DFT results

formula  symmetry  system  theory  remark  substitution energy E_sub [eV]
tetragonal Ca₄BiTe₂Br  No. 139  Sb-on-Te substitution (SbTe), on 1 of 10 sublattice sites  MACE-MPA-0+D3(BJ) (machine-learned potential)  -  1.34
AlB2-type yttrium diboride  -  Se-on-B substitution (SeB), on 1 of 36 sublattice sites  MS1  doubtful: it includes the strain energy of another functional's geometry  -0.03
beta-V2O5  P21/m  Ag substituting for V (4-fold site), 1 in 8  rVV10  doubtful: the cell isn't fully relaxed  10.07
orthorhombic Y₃WO₇  No. 20  N-on-O substitution (NO) (site 2 of 5), on 1 of 28 sublattice sites  BEEF-vdW  doubtful: it includes the strain energy of another functional's geometry  1.82
monoclinic Y₄SiPTe₂  No. 10  In-on-Si substitution (InSi), on 1 of 4 sublattice sites  r2SCAN+SOC  doubtful: it includes the strain energy of another functional's geometry  1.48
tetragonal Cs₂TeI₄  No. 139  Bi-on-Te substitution (BiTe), on 1 of 4 sublattice sites  optB88-vdW  doubtful: it includes the strain energy of another functional's geometry  -0.36
LaAg8Cu4  C2/m  Pd substituting for Ag (14-fold site), 1 in 16  r²SCAN  -  -0.63
hexagonal NaBeSb  No. 194  Se-on-Sb substitution (SeSb), on 1 of 8 sublattice sites  WC  doubtful: it includes the strain energy of another functional's geometry  -0.32
CaZn3Ga  I4mm  Sn substituting for Ga, 1 in 5  r2SCAN+D3(BJ)-ATM+SOC  doubtful: it includes the strain energy of another functional's geometry  0.05
antifluorite magnesium methanide  -  Sn-on-Mg substitution (SnMg), on 1 of 32 sublattice sites  PBEsol  -  2.75
rhombohedral Cu₂ZnO₄  No. 160  Al-on-Zn substitution (AlZn) (6-fold site), on 1 of 4 sublattice sites  HSE06  -  -5.13
tetragonal Hf₂Ge  No. 140  Cd-on-Ge substitution (CdGe), on 1 of 8 sublattice sites  PBEsol  -  2.78